Calculated properties

B1WC gives ScNaTe2 [P-3m1] a calculated smallest direct gap of 2.149 eV.